Simulation summary

(10-10)-oriented hexagonal Ca2Cu3Zn surface [P6_3/mmc], film 4.6 angstroms in thickness by DFT-PBEsol => surface energy per unit area 0.78 J m⁻²